Computed values

Within HSE12s, LaAuAl (100) in Imm2 (4.6 Å thick film) is found to have a computed band gap of 0.00 eV.

Within DFT-HSE06, Si2SeS in P1 is found to have a mean electron effective mass of 0.34 electron masses.